Calculated properties

With DFT-r2SCAN, we obtain for coulsonite (FeV2O4) a calculated band gap of 0.36 eV.

Calculations on hexagonal Be [P63/mmc] with vdW-DF2 (remark: the same as without the splitting, since it has no polar mode) yield a highest zone-center phonon frequency with LO-TO splitting of 693 cm-1.